Simulation summary

Task: estimate the PBEsol on rescaled r²SCAN geometries result for a substrate-free layer, 0.47 nm thick, parallel to the (110) plane of orthorhombic hafnium disilicide (Cmcm) ([001] transport at 300 K, 8-atomic-layer slab with two Si-terminated surfaces, each cleaved 0.38 Å above the underlying Si layer) (remark: not checked against measurements).
Answer: ballistic Landauer conductance per unit width at μ − E<sub>F</sub> = -0.2 eV 3.73 G₀/nm, ballistic Landauer conductance per unit width at μ − E<sub>F</sub> = -0.1 eV 3.99 G₀/nm, ballistic Landauer conductance per unit width at μ − E<sub>F</sub> = +0.1 eV 5.12 G₀/nm and ballistic Landauer conductance per unit width at μ − E<sub>F</sub> = +0.2 eV 5.02 G₀/nm

Task: estimate the r2SCAN result for a substrate-free layer, 1.32 nm thick, parallel to the (101) plane of tetragonal diplatinum silicide (I4/mmm) (12-atomic-layer slab, both surfaces Pt-terminated, unrelaxed spacing of 0.82 Å to the subsurface Si layer, T = 300 K, transport along [1-1-1]) (remark: not checked against measurements).
Answer: ballistic Landauer conductance per unit width at μ − E<sub>F</sub> = -0.2 eV 6.37 G₀/nm, ballistic Landauer conductance per unit width at μ − E<sub>F</sub> = -0.1 eV 6.26 G₀/nm, ballistic Landauer conductance per unit width at μ − E<sub>F</sub> = +0.1 eV 9.56 G₀/nm and ballistic Landauer conductance per unit width at μ − E<sub>F</sub> = +0.2 eV 9.84 G₀/nm

Q: What does PBEsol on rescaled r²SCAN geometries give for a free-standing 1.12 nm thick (110) film of W (Im-3m) (5 atomic layers, with 7 Cl atoms/nm² adsorbed in an ordered layer on the top face, 300 K, current along [001]) (remark: not checked against measurements; the adsorbed atoms are so close that they probably repel and overlap)?
A: The width-normalized ballistic conductance is 12.1 G₀/nm, the area-normalized ballistic conductance is 0.837 ×10¹⁵ S/m², the per-area ballistic conductance ratio (G/A)/(G/A)_bulk is 0.846, the conductivity normalised by its bulk value at the same constant τ is 0.587 and the ballistic conductance normalised by that of the bare film for the same transport direction is 0.652.

Task: estimate the PBEsol + non-self-consistent spin-orbit coupling result for a free-standing 1.13 nm thick (111) film of Pt (Fm-3m) (5 atomic layers, with 7.5 N atoms/nm² adsorbed in an ordered layer on the top face, 300 K, current along [1-21]) (remark: not checked against measurements).
Answer: width-normalized ballistic conductance 16.5 G₀/nm, area-normalized ballistic conductance 1.13 ×10¹⁵ S/m², per-area ballistic conductance ratio (G/A)/(G/A)_bulk 0.635, conductivity normalised by its bulk value at the same constant τ 0.475 and ballistic conductance normalised by that of the bare film for the same transport direction 0.746

Task: estimate the PBEsol on rescaled r²SCAN geometries result for a free-standing 1.09 nm thick (110) film of TaN (Fm-3m) (7 atomic layers, 300 K, current along [1-10]) (remark: not checked against measurements).
Answer: width-normalized ballistic conductance 10.2 G₀/nm, area-normalized ballistic conductance 0.727 ×10¹⁵ S/m², per-area ballistic conductance ratio (G/A)/(G/A)_bulk 0.436, conductivity normalised by its bulk value at the same constant τ 0.179 and relative contribution of the majority spin channel to the total ballistic conductance 57 %

Q: What does PBEsol on rescaled r²SCAN geometries give for a free-standing 0.48 nm thick (110) film of ScAl (Pm-3m) (2 atomic layers, 300 K, current along [1-10]) (remark: not checked against measurements)?
A: The width-normalized ballistic conductance is 4.51 G₀/nm, the area-normalized ballistic conductance is 0.739 ×10¹⁵ S/m², the per-area ballistic conductance ratio (G/A)/(G/A)_bulk is 1.94 and the conductivity normalised by its bulk value at the same constant τ is 1.68.

Task: estimate the RPBE on rescaled r²SCAN geometries result for a substrate-free layer, 1.91 nm thick, parallel to the (110) plane of cubic OsAl (Pm-3m) (9-monolayer film, J ∥ [001], 300 K) (remark: not checked against measurements).
Answer: ballistic Landauer conductance per unit width at μ − E<sub>F</sub> = -0.2 eV 29.3 G₀/nm, ballistic Landauer conductance per unit width at μ − E<sub>F</sub> = -0.1 eV 28.1 G₀/nm, ballistic Landauer conductance per unit width at μ − E<sub>F</sub> = +0.1 eV 26.2 G₀/nm and ballistic Landauer conductance per unit width at μ − E<sub>F</sub> = +0.2 eV 24.6 G₀/nm

Task: estimate the PBEsol on rescaled r²SCAN geometries result for a substrate-free layer, 2.95 nm thick, parallel to the (001) plane of tetragonal niobium arsenide (I4<sub>1</sub>md) (20-atomic-layer asymmetric slab, ordered H adsorption on the Nb-terminated top side at 8.3 × 10¹⁴ atoms/cm², 300 K, conduction along the low-conductance in-plane <100> axis) (remark: not checked against measurements; functionals differ widely on its moments).
Answer: width-normalized ballistic conductance 7.97 G₀/nm, area-normalized ballistic conductance 0.211 ×10¹⁵ S/m², per-area ballistic conductance ratio (G/A)/(G/A)_bulk 3.89, conductivity normalised by its bulk value at the same constant τ 2.76 and ballistic conductance normalised by that of the bare film for the same transport direction 0.897

Task: estimate the r2SCAN result for a free-standing 0.65 nm thick (11-20) film of MoP (P-6m2) (4 atomic layers, with 5.6 O atoms/nm² adsorbed in an ordered layer on the top face, 300 K, current along [0001]) (remark: not checked against measurements; a lower magnetic state may have been missed; magnetic here, unlike the bulk, perhaps spuriously; functionals differ widely on its moments; very sensitive to the Fermi level; another spin state competes).
Answer: ballistic Landauer conductance per unit width at μ − E<sub>F</sub> = -0.2 eV 4.31 G₀/nm, ballistic Landauer conductance per unit width at μ − E<sub>F</sub> = -0.1 eV 3.49 G₀/nm, ballistic Landauer conductance per unit width at μ − E<sub>F</sub> = +0.1 eV 4.04 G₀/nm and ballistic Landauer conductance per unit width at μ − E<sub>F</sub> = +0.2 eV 5.01 G₀/nm

Q: What does PBEsol + non-self-consistent spin-orbit coupling on rescaled r²SCAN geometries give for a free-standing 0.45 nm thick (100) film of HfN (Fm-3m) (2 atomic layers, 300 K, current along [001]) (remark: not checked against measurements)?
A: The width-normalized ballistic conductance is 7.39 G₀/nm, the area-normalized ballistic conductance is 1.28 ×10¹⁵ S/m², the per-area ballistic conductance ratio (G/A)/(G/A)_bulk is 1.22 and the conductivity normalised by its bulk value at the same constant τ is 0.851.

Q: What does PBEsol on rescaled r²SCAN geometries give for a substrate-free layer, 1.46 nm thick, parallel to the (110) plane of cubic osmium monosilicide (Pm-3m) (7-monolayer film, J ∥ [1-10], 300 K) (remark: not checked against measurements)?
A: The width-normalized ballistic conductance is 7.76 G₀/nm, the area-normalized ballistic conductance is 0.413 ×10¹⁵ S/m², the per-area ballistic conductance ratio (G/A)/(G/A)_bulk is 0.879 and the conductivity normalised by its bulk value at the same constant τ is 0.441.

Task: estimate the r2SCAN result for a substrate-free layer, 3.03 nm thick, parallel to the (10-10) plane of hexagonal tungsten carbide (P-6m2) (thickness: 24 atomic layers, surfaces: nonequivalent, top termination: C, temperature: 300 K, current direction: [1-210]) (remark: not checked against measurements; magnetic here, unlike the bulk, perhaps spuriously; functionals differ widely on its moments; another spin state competes).
Answer: width-normalized ballistic conductance 16.0 G₀/nm, area-normalized ballistic conductance 0.410 ×10¹⁵ S/m², per-area ballistic conductance ratio (G/A)/(G/A)_bulk 1.55, conductivity normalised by its bulk value at the same constant τ 1.69 and relative contribution of the majority spin channel to the total ballistic conductance 49 %